First-principles data

cubic VCrMnGe in F-43m / r2SCAN (remark: doubtful) / B0 190 GPa
monoclinic Ba2Cu2Cr2TeS5 in Pm / PBEsol / B0 59 GPa
hexagonal VIrSi in P-62m / MACE-MPA-0 (machine-learned potential) / B0 221 GPa
IrPt2Cu3 in Pmmm / HSE06 / B0 209 GPa
hexagonal KZnP in P-6m2 / optB88-vdW / B0 48 GPa
monoclinic Bi4SnSe4 in C2/m / PET-OMat-S (machine-learned potential) / B0 21 GPa
rhombohedral NaScTe2 in R-3m, with the lattice vectors of NaLuTe2 / MACE-MPA-0 (machine-learned potential) / B0 23 GPa
BaPbCl in R-3m / SevenNet-0+D3(BJ) (machine-learned potential) / B0 31 GPa
rhombohedral In3Ga4Sb4As3 in R3m / SevenNet-l3i5 (machine-learned potential) / B0 39 GPa
antiperovskite Y3TlC / PBEsol / B0 85 GPa
hexagonal KCuH3 in P63/mmc / r2SCAN / B0 31 GPa
murdochite-type Mg6MnO8 / BEEF-vdW / B0 137 GPa
hexagonal close-packed argon / HSE06+D3 / B0 3 GPa; vs measured: Ar (solid, Fm-3m): bulk modulus 2.68 GPa (0 K, zero-temperature value)
orthorhombic silicon monotelluride (SiTe) in Cmc21, starting from the P21 structure / BEEF-vdW / B0 18 GPa
monoclinic Cd3Y4Fe2 in P2/m, with the lattice vectors of Mg3Y4Fe2 / r2SCAN / B0 44 GPa
HfIr5Al4 in P4/mmm / PET-OMat-S (machine-learned potential) / B0 224 GPa